DFT results

compound  system  method  remark  Ea from the adsorbed reactant [eV]
reaction CO* → C* + O* on Ru/Si-terminated CsCl-type RuSi(110) precovered with 14.4 Si per nm²  0.97 nm² cell  rev-vdW-DF2  this method missed its lab check on clean surfaces' barriers; an adsorbed state may be short-lived; the surface itself rearranges  1.10